CuAgO (space group Cmme)
functional: LDA
remark: doubtful: it relaxed to a cell whose proportions differ from the given one's by over 8%
cell volume per atom: 14.0 Å³/atom

PbSnSeTe (space group R3m)
functional: PET-MAD-S 1.6 (machine-learned potential)
cell volume per atom: 31.3 Å³/atom